AlB2N3 (space group Cmc21), biaxial ε_∥ = -1.6%, (010) plane | DFT (r2SCAN) | energy relative to the unstrained cell: 7.244 meV/atom | mean in-plane stress, positive in tension: -9.708 GPa
Li2TaNbO6 (space group R3), biaxial ε_∥ = +2.4%, (0001) plane | PET-OMAD-S (machine-learned potential) | energy relative to the unstrained cell: 7.668 meV/atom | mean in-plane stress, positive in tension: 4.625 GPa
K2NiF4-type potassium tetrafluoromanganate(II), under uniaxial strain of +1.5% in the [110] direction | SevenNet-l3i5+D3(BJ) (machine-learned potential) | energy relative to the unstrained cell: 0.519 meV/atom | uniaxial stress, positive in tension: 0.657 GPa
FePtNi3 (space group I4mm), biaxial ε_∥ = -1%, (001) plane | EAM (force field) | energy relative to the unstrained cell: 0.272 meV/atom | mean in-plane stress, positive in tension: -0.439 GPa
ordered Cd0.5Zn0.5Te (space group P3m1), under uniaxial strain of +0.75% in the [11-20] direction | DFT (PBE) | energy relative to the unstrained cell: 0.167 meV/atom | uniaxial stress, positive in tension: 0.314 GPa
Sc2AgCuCl8 (space group P-4), +4.5% biaxial strain in the (110) plane, other dimensions held | SevenNet-l3i5 (machine-learned potential) | energy relative to the unstrained cell: 4.535 meV/atom | mean in-plane stress, positive in tension: 0.489 GPa
Al3P2As (space group P3m1), under biaxial strain of -2.4% in the (0001) plane, other dimensions fixed | DFT (r2SCAN) | energy relative to the unstrained cell: 17.27 meV/atom | mean in-plane stress, positive in tension: -5.654 GPa
21R-silicon carbide, biaxial ε_∥ = -2%, (0001) plane | PET-MAD-S 1.6 (machine-learned potential) | energy relative to the unstrained cell: 14.72 meV/atom | mean in-plane stress, positive in tension: -11.88 GPa
Pb3HfNb2O9 (space group Cmmm), biaxial ε_∥ = -1%, (001) plane | MACE-MPA-0 (machine-learned potential) | energy relative to the unstrained cell: 2.725 meV/atom | mean in-plane stress, positive in tension: -3.161 GPa
BeLa3PS4 (space group P-43m), biaxial ε_∥ = -1%, (001) plane | DFT (PBEsol) | energy relative to the unstrained cell: 1.538 meV/atom | mean in-plane stress, positive in tension: -0.960 GPa
Fe2Co3Pt3 (space group P4mm), under uniaxial strain of +1% in the [100] direction | EAM (force field) | energy relative to the unstrained cell: 0.395 meV/atom | uniaxial stress, positive in tension: 1.025 GPa
strontium digallide (space group P6/mmm), under uniaxial strain of -4.5% in the [1-100] direction | PET-MAD-S 1.6 (machine-learned potential) | energy relative to the unstrained cell: 17.56 meV/atom | uniaxial stress, positive in tension: -4.998 GPa